DFT results

- interstitial H near the interface of amorphous Al2O3 on β-Ga2O3(-201), 0.0 Å into the β-Ga2O3 from interface 2, bonded to 1 O at charge +1, bonded to 1 Ga at charge -1: HSE06 (remark: one site in one model; shallow levels aren't counted; its depth differs with its charge) stable charge with the Fermi level at the VBM of β-Ga2O3 1 e, stable charge with the Fermi level at the CBM of β-Ga2O3 -1 e